Simulation summary

[HSE06] C1 Hf1 N3 Ti3 (P4/mmm, #123), +3% strain applied along the [110] axis: density of states within about 0.2 eV of the Fermi energy = 0.293 states/eV per atom, strain energy = 13.97 meV atom⁻¹, σ (uniaxial, tension positive) = 14.50 GPa
[r2SCAN+rVV10] VAu3 (Pm-3m), on the lattice of VPt3: density of states within about 0.2 eV of the Fermi energy = 0.659 states/eV per atom, Fermi velocity averaged over the Fermi surface = 3.296 10⁵ m/s, spin polarization near the Fermi level = 31.88 %, largest single-site spin moment (m_max) = 2.636 μ_B
[AM05] Ru3 Ta4 (P6/mmm, #191): density of states within about 0.2 eV of the Fermi energy = 1.462 states/eV per atom
[r2SCAN] Mn2Fe3Co2Ni3 (P4/mmm): density of states within about 0.2 eV of the Fermi energy = 0.733 states/eV per atom, spin polarization near the Fermi level = -39.14 %, largest single-site spin moment (m_max) = 3.134 μ_B